Compound; Symmetry; System; Method; Remark; Result
gaseous PCl2(NEt2); -; name: dichloro(diethylamino)phosphine; ωB97M-V without VV10//ωB97X-D3(BJ); -; dipole moment 3.44 D
diamond cubic silicon; #227; substitutional Sn impurity complexed with a substitutional In impurity, charge 0, spin 1/2, about C3v symmetry, nucleus: In with 3 Si at 2.51 Å and 1 Sn at 2.80 Å, part of the defect, 2.8 Å from the atom with the most spin; r2SCAN on HSE06 geometries; "the isotropic part lacks core polarization; in a test radical the isotropic part was over 25% off the all-electron value"; "isotropic ¹¹⁵In hyperfine coupling a -87.5 MHz; axial ¹¹⁵In hyperfine coupling b (A∥ = a + 2b) 72.2 MHz"
Cl substituting for Al at the metastable form of the coincidence interface of Al-terminated θ-CuAl2(001) with Ta-terminated WC-type TaN(0001); -; one solute atom per 1.08 nm², matched at 3:15 surface cells, rotated by 15°, TaN strained by 0.1% and -3.7%; RPBE; "the same calculation in r2SCAN missed its lab check; an idealized interface, with no sites tried inside the TaN; the clean interface may be only metastable; the fracture surfaces are metastable; the conductor would break within itself first"; Rice-Wang change in the work of separation per solute atom (negative if embrittling) (solute on the TaN fracture surface) -4.09 eV
tetragonal (P42/nmc) ZrO2 with Gd on 6.25% of the cation sites, Sc on 6.25% of the cation sites and compensating vacancies on 3.12% of the O sites; -; stress-free, one quasi-random Zr28Gd2Sc2O62 cell; r2SCAN+rVV10; -; "effective coordination number of O 3.5; mean bond length of O 2.168 Å"
BaSnO3 perovskite; -; (001) film at -2% biaxial strain, space group I4/mcm, pseudocubic axes a ≤ b; PBEsol on r2SCAN+rVV10 geometries; this method missed its lab check; "optical permittivity along a 4.77; optical permittivity along b 4.77; optical permittivity along c 4.84"
one Re atom on free-standing pristine monolayer 1H-WS2; -; -; r2SCAN+rVV10; "this method missed its lab check; a second code binds it more weakly"; energy relative to the free atom (at the transition state for passing through) 1.00 eV
gas-phase ion-pair dissociation e⁻ + HNiPr2 → (CH3)2CHNHCH(CH2)CH3⁺ (rearranged) + H⁻ + e⁻; -; parent molecule: diisopropylamine; ωB97M-V//ωB97X-D3(BJ); not checked against measurements; thermochemical threshold energy at 0 K 7.80 eV
Ge_2O≡Ge dangling bond near the Ge(001)/Al2O3 interface; -; 0.3 Å into the Ge from interface 2, the lower (001) face of Ge against Al2O3, total charge +1, reaction: among the atoms of Ge-H + H in a bond of the channel, a step that breaks Ge-H, Ge-H, Ge-H and O-Al and forms Ge-H, Ge-Ge and O-H; HISS + transition-state theory with a kT/h prefactor; "one path at one site in one model; a more direct path may be much lower; not checked against measurements"; "log10 of the zero-point-corrected forward rate per second (at 125 °C) 7.5; log10 of the zero-point-corrected forward rate per second (at 400 °C) 9.9; log10 of the zero-point-corrected reverse rate per second (at 125 °C) -21.2; log10 of the zero-point-corrected reverse rate per second (at 400 °C) -7.0"
Ga–O hydrolysis (cluster: GaF2(H2O)-OGa(OH)2(H2O), model for: Ga2O3, reagent and solvent: water); -; 3 further explicit waters, in pure water, hydrolysis; ωB97M-V/SMD//B3LYP-D4; "this method missed its lab check; the change with temperature is unreliable; the metal has fewer neighbors than in many solids, so may react far more easily than its film; the metal may hold too few waters; ωB97M-V's barriers on metals are below measured ones; forms with a further bridge, which can be much lower, were left out"; "Gibbs energy barrier at 80 °C (largest rise from the reactants or any minimum reached first) 42.1 kJ/mol; log10 of the Eyring rate per bond in s⁻¹ (80 °C, in pure water) 6.6; Gibbs energy barrier at 160 °C (largest rise from the reactants or any minimum reached first) 43.2 kJ/mol; log10 of the Eyring rate per bond in s⁻¹ (160 °C, in pure water) 7.7"
gas-phase dissociative ionization e⁻ + Ti(NH2)3(NMe2) → Ti(NH2)3⁺ + NMe2 + 2 e⁻; -; -; r2SCAN-D4//ωB97X-D3(BJ); not checked against measurements; thermochemical threshold energy at 0 K 9.37 eV
a shorted capacitor of tetragonal (P4mm) PbTiO3 (001) between RuO2-ended SrRuO3(001) electrodes; -; 17 cation planes thick, ending in PbO, at -1% biaxial strain, cubic perovskite SrRuO3 strained to fit the film, abrupt single-domain model; r2SCAN+rVV10; "not checked against measurements; carriers spilled into the film in r2SCAN+rVV10, so barriers and fields reflect a pinned band edge, not the interface"; out-of-plane zero-field polarization of the structure in the film's middle 80.3 μC/cm²
amorphous mixed oxide of indium, gallium and zinc in the atomic proportions 2:3:1; -; metal atom (of those within 4 Å) whose 1s level changes most at an O vacancy (charge +2); LAK on r2SCAN geometries; "such values missed their lab check; a learned potential made the glass; some sites include a lasting rearrangement of the glass"; "size of the quadrupole coupling C_Q of ⁷¹Ga (mean over 6 sites where that is Ga) 19.8 MHz; size of the quadrupole coupling C_Q of ⁷¹Ga (lowest of 6 sites where that is Ga) 6.2 MHz; size of the quadrupole coupling C_Q of ⁷¹Ga (highest of 6 sites where that is Ga) 28.7 MHz; scatter (1σ) of the size of the quadrupole coupling C_Q of ⁷¹Ga (over 6 sites where that is Ga) 8.1 MHz"
reaction NiCp(NO)* → Ni(NO)* + (Cp)* on Si-terminated NiSi2(111); -; -; RPBE//rev-vdW-DF2; -; "activation barrier from the adsorbed reactant 0.17 eV; energy of the transition state relative to the gas-phase reactant -0.02 eV"
AbA BcB CaC AbA BcB CaC homostructure of 6 WS2 layers; -; sites lettered from the bottom, anions in capitals; optB86b-vdW; not checked against measurements; "valence band maximum relative to the vacuum above -5.418 eV; conduction band minimum relative to the vacuum above -4.407 eV"
CH2CH* → CH2* + CH* on Co(0001); -; -; rev-vdW-DF2; not checked against measurements; reaction energy (each species adsorbed separately) 0.07 eV
TiN(111), with a full layer of O in the places of the next N, and H on one O in three; -; butanal adsorbed, 0.93 nm² cell; rev-vdW-DF2//r2SCAN+rVV10; not checked against measurements; molecular adsorption energy (negative if bound) -0.70 eV
Pd; Fm-3m; interstitial S, most stable site, S next to 6 Pd; r²SCAN; run without spin, though r2SCAN would give the crystal moments; "vibrational energy ħω of S in the fixed host (lowest of three modes) 51 meV; vibrational energy ħω of S in the fixed host (middle of three modes) 51 meV; vibrational energy ħω of S in the fixed host (highest of three modes) 51 meV"
aluminum- and cerium-doped Pca2_1 HfO2 with the two dopants on 6.25% and 3.12% of the cation sites respectively and 1.56% of the O sites vacant for charge compensation; -; stress-free, one quasi-random Hf29Al2CeO63 cell; r2SCAN+rVV10; -; "mean Bader charge of Al 2.60 e; mean Bader charge of Hf 2.73 e; mean Bader charge of Ce 2.37 e; mean Bader charge of O -1.37 e"
reaction RuCl(OH)⁺(g) → RuCl(g) + OH⁺(g); -; -; ωB97M-V//ωB97X-D3(BJ); not checked against measurements; dissociation energy at 0 K 7.42 eV
CaPtP; Pmc21; r2SCAN structure, axes a < c < b; PBEsol; it has a gap, or nearly one, in some functional, so may be no metal; "product ρλ of resistivity and mean free path (constant mean free path, along a) 110 ×10⁻¹⁶ Ω m²; product ρλ of resistivity and mean free path (constant mean free path, along b) 131 ×10⁻¹⁶ Ω m²; product ρλ of resistivity and mean free path (constant mean free path, along c) 227 ×10⁻¹⁶ Ω m²; product ρλ of resistivity and mean free path (constant mean free path, from the conductivity's mean over directions) 142 ×10⁻¹⁶ Ω m²"
the aqueous conversion of [CeF2(H2O)6]⁺ (dodecahedral, doublet) to [CeF2(H2O)5]⁺ (pentagonal bipyramidal, doublet); -; balanced by liquid water; PBE0-D3(BJ)/SMD//B3LYP-D4 with no outer waters; not checked against measurements; standard Gibbs energy change at 25 °C -1.5 kJ/mol
oxygen vacancy (V_O) close to the interface between amorphous Al2O3 and amorphous InGaZnO4; -; 4.3 Å into the amorphous Al2O3 from interface 1, at a site bonded to 4 Al; HISS; "one site in one model; includes a wider rearrangement of the stack; a lower structure may be missing; the same calculation in HSE06 missed its lab check"; effective correlation energy U (charge +1) 0.07 eV
the gas-phase dissociative ionization e⁻ + Si(CH2tBu)(OMe)3 → Si(CH2tBu)(OMe)2⁺ + OCH3 + 2 e⁻; -; -; ωB97M-V//ωB97X-D3(BJ); not checked against measurements; thermochemical threshold energy at 0 K 10.78 eV
polar orthorhombic (Pca21) Hf0.5Zr0.5O2 with Y on 6.25% of the cation sites and compensating vacancies on 1.56% of the O sites; -; (111) film at -2% biaxial strain, one quasi-random Hf15Zr15Y2O63 cell; r2SCAN+rVV10; -; "volume per cation site 33.14 Å³; mean polar displacement of the anions from their fluorite sites 0.279 Å; mean in-plane stress (positive if tensile) -7.9 GPa"